Calculated properties

HSE06 hybrid DFT predicts that TiRh4Al3 [No. 139] has a calculated band-gap energy of 0.00 eV.
r2SCAN meta-GGA predicts that SnSi5 [No. 119] (+1.2% uniaxial strain parallel to [110]) has a calculated band-gap energy of 0.39 eV.
HSE12s predicts that MgN6 [No. 70] has a calculated band-gap energy of 5.69 eV.
HISS+SOC predicts that Fr2LiTl3Cl6 [No. 38] has a calculated band-gap energy of 3.79 eV.
DFT (PBEsol) gives CsSrH2F [No. 123] (using the CsCaH2F cell parameters) a calculated band-gap energy of 2.12 eV.
r²SCAN+rVV10 gives SnGeSi6 [No. 8] a calculated band-gap energy of 0.42 eV.
r2SCAN meta-GGA gives Al3Pt [Pm-3m] a calculated band-gap energy of 0.00 eV.
HISS gives Ca4PSbBr2 [No. 10] (using the Ca4PAsBr2 cell parameters) a calculated band-gap energy of 1.56 eV.